Simulation summary

mBEEF run on IrLaCa₂(010) slab in #62, 4.8 Å film finished: N(E) within ~0.2 eV of EF = 0.602 states/eV per atom
DFT (r2SCAN) run on Ru₄Zr₅Hf in #123 finished: a = 3.261 Å, cell length c = 17.24 Å, density = 9.409 g/cm³, mean NN distance = 2.851 Å, minimum nearest-neighbour distance = 2.814 Å
optB88-vdW run on half-Heusler TiPtGe in F-43m, Rh substituting for Ge, 1 in 8 finished: computed energy gap between occupied and unoccupied states = 0.000 eV
hybrid DFT (HSE06) run on SnVO₄ in #65 finished: computed electronic band gap = 2.74 eV